Zn adatom on bare GaAs(110), unreacted with the surface
functional: rev-vdW-DF2
remark: the same calculation in r2SCAN+rVV10 missed its lab check
E_bind vs. free atom (> 0 if bound): 0.67 eV

Ni adatom on bare TaC(100), unreacted with the surface
functional: RPBE
remark: the same calculation in r2SCAN+rVV10 missed its lab check
E_bind vs. free atom (> 0 if bound): 2.99 eV

Mg monomer on monolayer MoTe2, unreacted with the surface
functional: HSE06+D3(BJ)//r2SCAN+rVV10
remark: the same calculation in r2SCAN+rVV10 missed its lab check
E_bind vs. free atom (> 0 if bound): 0.48 eV

a single In adatom on bare β-Si3N4(0001), unreacted with the surface
functional: rev-vdW-DF2
remark: the same calculation in r2SCAN+rVV10 missed its lab check; the surface is metastable, as it has a lower form
E_bind vs. free atom (> 0 if bound): 2.89 eV

one Sn adatom on a single-layer h-BN sheet, unreacted with the surface
functional: r2SCAN+rVV10
remark: this method missed its lab check
E_bind vs. free atom (> 0 if bound): 0.55 eV

single Mg atom adsorbed on 4H-SiC(0001) whose top-layer Si atoms each carry one H, unreacted with the surface
functional: PBEsol
remark: the same calculation in r2SCAN+rVV10 missed its lab check
E_bind vs. free atom (> 0 if bound): 0.06 eV

lone Mg ad-atom on Mo(110), unreacted with the surface
functional: PBEsol
remark: the same calculation in r2SCAN+rVV10 missed its lab check
E_bind vs. free atom (> 0 if bound): 2.21 eV

a single Ta adatom on bare ZrN(100), unreacted with the surface
functional: RPBE
remark: the same calculation in r2SCAN+rVV10 missed its lab check
E_bind vs. free atom (> 0 if bound): 3.98 eV

a single Nb adatom on Cu(100), unreacted with the surface
functional: r2SCAN+rVV10
remark: this method missed its lab check
E_bind vs. free atom (> 0 if bound): 3.72 eV

individual Cu adatom on a bare (001)-oriented monoclinic WO3 substrate, unreacted with the surface
functional: HSE06+D3(BJ)//r2SCAN+rVV10
remark: the same calculation in r2SCAN+rVV10 missed its lab check; the program warned about an electronic state
E_bind vs. free atom (> 0 if bound): 2.67 eV

lone Sn ad-atom on Pt(111), unreacted with the surface
functional: r2SCAN+rVV10
remark: this method missed its lab check; the program warned about an electronic state
E_bind vs. free atom (> 0 if bound): 5.44 eV

lone Mg ad-atom on Al(111), unreacted with the surface
functional: r2SCAN+rVV10
remark: this method missed its lab check
E_bind vs. free atom (> 0 if bound): 1.23 eV

a single Mg adatom on Si(111), with one CH3 on each top Si atom, unreacted with the surface
functional: rev-vdW-DF2
remark: the same calculation in r2SCAN+rVV10 missed its lab check
E_bind vs. free atom (> 0 if bound): 0.12 eV

one Sb adatom on H-terminated Ru(0001) with H in every fcc hollow, unreacted with the surface
functional: RPBE
remark: the same calculation in r2SCAN+rVV10 missed its lab check; includes the adatoms' reaction with the surface's H
E_bind vs. free atom (> 0 if bound): 2.60 eV